Crystal, Space group, Theory, Electronic density of states near the Fermi level (within about 0.4 eV) [states/eV per atom]
Ta2WMoSe8, P-6m2, HSE06 hybrid DFT, 0.298